First-principles data

PdTeSe [Pmn21]
functional: WC
remark: doubtful: it includes the strain energy of another functional's geometry
energy difference ΔE with respect to the P3m1 phase: 60.17 meV per atom

Mg2STe [I-42d]
functional: PBEsol
energy difference ΔE with respect to the P3m1 phase: -31.62 meV per atom

ZrSSe [P21/m]
functional: r2SCAN+D3(BJ)
energy difference ΔE with respect to the P3m1 phase: 1.88 meV per atom

ordered ZnS0.5Se0.5 [P-4m2]
functional: SG4
energy difference ΔE with respect to the P3m1 phase: -4.44 meV per atom

CuPt-ordered In0.5Ga0.5As
functional: WC
remark: doubtful: it includes the strain energy of another functional's geometry
energy difference ΔE with respect to the P3m1 phase: -9.84 meV per atom

ordered ZnSe0.5Te0.5 [P-4m2]
functional: r2SCAN+D4
remark: doubtful: it includes the strain energy of another functional's geometry
energy difference ΔE with respect to the P3m1 phase: -11.22 meV per atom

HfZnN2 [I-42d]
functional: LDA
remark: doubtful: it includes the strain energy of another functional's geometry
energy difference ΔE with respect to the P3m1 phase: 126.3 meV per atom